Calculated properties

[hybrid DFT (HSE06)] ordered Hf₀.₇₅Zr₀.₂₅S₁.₂₅Te₀.₇₅ (#156): density of states N(E) averaged over approximately E_F ± 0.4 eV = 0.162 states/eV per atom